Q: What does GGA-PBE give for orthorhombic WHfO5 (Pmc2_1, orthorhombic)?
A: The volume is 20 Å³ per atom.

Q: What does HSE06@PBE give for orthorhombic ZnSiO3 (Ibam, orthorhombic) (input symmetry Ibam, SG 72)?
A: The calculated smallest direct gap is 5.595 eV.

Task: estimate the GGA-PBE result for CsN2 (I4/mmm).
Answer: lowest optical phonon at the zone centre (negative if imaginary) 137.6 cm⁻¹

Q: What does HSE give for monoclinic GeSi2O6 (C2, monoclinic) (+3.6% isotropic strain within the (010) plane)?
A: The calculated smallest direct gap is 6.255 eV.

Task: estimate the PBE+U result for rhombohedral Al2Co3LiO8 (R3m, rhombohedral).
Answer: magnetic moment 0.0 μB per atom

Q: What does LDA give for a two-dimensional structure of Sb2SeTe2 (biaxial in-plane strain ε = -1.5%)?
A: The calculated smallest direct gap is 0.852 eV.

Q: What does MACE-MPA-0 (machine-learned potential) give for InPb2N (P63/mmc)?
A: The volume is 24 Å³ per atom.

Task: estimate the r2SCAN+D4 result for tetragonal BiLiO2 (P4mm, tetragonal) (+3% isotropic strain within the (100) plane).
Answer: calculated smallest direct gap 1.959 eV

Q: What does PBE+U give for trigonal Re2CoRbO8 (P-3m1, trigonal)?
A: The volume is 19 Å³ per atom.

Q: What does HSE06@PBE give for monoclinic Bi5SbSe4Te5 (Cm, monoclinic) (+1.2% isotropic strain within the (001) plane)?
A: The calculated smallest direct gap is 0.256 eV.

Q: What does MACE-MPA-0 (machine-learned potential) give for trigonal ZnHgS2 (P3m1, trigonal) (remark: without LO-TO splitting)?
A: The highest zone-center phonon is 301 cm⁻¹.

Task: estimate the LDA result for tetragonal Ge5SiN8 (I-4, tetragonal) (remark: doubtful).
Answer: hole mass (harmonic mean over directions) 1.416 m_e